Simulation summary

With r²SCAN, we obtain for Sc3CoAs2 (#62) a bulk modulus of 104 GPa. Calculations on ZnSnN2 (Pmc21) with r²SCAN+rVV10 yield a bulk modulus of 157 GPa. With PBEsol, we obtain for Ti2Co3CuGa2 (#224) a bulk modulus of 191 GPa. Calculations on Sb2Si3S6 (P-1) with r²SCAN+rVV10 yield a bulk modulus of 17 GPa.